compound, system, theory, remark, energy barrier for the surface reaction from the adsorbed initial state [eV]
reaction Ir(cod)(Cp)* → Ir(cyclo[CCHCHCHCH])(cod)* + H* on Ir(211) precovered with 7.7 O per nm², "1.82 nm² cell, cod: 1,5-cyclooctadiene", r²SCAN+rVV10//rev-vdW-DF2, "the same calculation in rev-vdW-DF2 missed its lab check on clean surfaces' barriers; the barrier may be too low, as DFT didn't follow the whole path", 0.50
the reaction CH3OH* → CH3* + OH* on Ru(10-15) precovered with 2.2 tmm per nm², "1.35 nm² cell, tmm: trimethylenemethane", RPBE//rev-vdW-DF2, the layer rearranges into a lower form than its reference; the layer has a lower arrangement that the search missed; counts from the reactant's rearranged layer; the search may have missed a lower arrangement of the layer, 1.60